DFT results

Y5IrZn4 in P4/mmm; DFT-LDA; density of electronic states g(E) within roughly 0.2 eV on either side of the Fermi level: 0.829 states/eV per atom
Nb2VC2 (001) in C2/m, #12, 22.1 Å thick layer; v2-sregTM; density of electronic states g(E) within roughly 0.2 eV on either side of the Fermi level: 0.536 states/eV per atom
BaPtGe3 in I4mm, (100) surface, 9.1 Å film; HSE06 hybrid DFT (remark: doubtful); density of electronic states g(E) within roughly 0.2 eV on either side of the Fermi level: 0.307 states/eV per atom
AgIn4 in I4/mmm, #139; WC (remark: doubtful); density of electronic states g(E) within roughly 0.2 eV on either side of the Fermi level: 0.379 states/eV per atom
CeAl, (110)-cut slab, roughly 9 Å in thickness, outermost Ce sites occupied by Y; r2SCAN meta-GGA; density of electronic states g(E) within roughly 0.2 eV on either side of the Fermi level: 1.144 states/eV per atom; spin polarization near E_F: 45.89 %; largest single-site spin moment (m_max): 1.110 μB
TiPSe (100) in Immm, #71, 10.0 Å thick layer; HSE06 hybrid DFT; density of electronic states g(E) within roughly 0.2 eV on either side of the Fermi level: 0.175 states/eV per atom
CrIr2Pd (11-20) in R-3m, #166, 8.0 Å thick layer; HSE06 hybrid DFT; density of electronic states g(E) within roughly 0.2 eV on either side of the Fermi level: 0.537 states/eV per atom
La2PtAl6Si4 (10-11) in R-3m, #166, 10.8 Å thick layer; DFT (PBEsol); density of electronic states g(E) within roughly 0.2 eV on either side of the Fermi level: 0.317 states/eV per atom